Computed values

The (100) surface plane of SrZnOTe in Cmc2₁, No. 36 (6.4 Å film) was studied in HSE06 hybrid DFT, where its mean distance to the closest neighbouring atom equals 2.217 angstrom, its film thickness t from the outermost nuclear positions equals 4.862 angstrom and its shortest interatomic distance equals 1.835 angstrom.